Simulation summary

Within PBEsol, an isolated [110] nanowire with a diameter of 1.74 nm, made of AlCo (space group Pm-3m, No. 221) (84 atoms per unit cell, composition Al42Co42) is found to have a largest local magnetic moment on any atom of 1.31 μB, a minimum atomic magnetic moment m_min (negative when opposite to the largest moment) of -1.12 μB and a net total of the atom-resolved magnetic moments (84-atom cell) of 6.13 μB.

Within RPBE on rescaled r2SCAN geometries, an isolated [110] nanowire with a diameter of 1.2 nm, made of AlRh (space group Pm-3m, No. 221) (36 atoms per unit cell, composition Al18Rh18) is found to have a largest local magnetic moment on any atom of 0.06 μB, a minimum atomic magnetic moment m_min (negative when opposite to the largest moment) of 0.00 μB and a net total of the atom-resolved magnetic moments (36-atom cell) of 0.33 μB.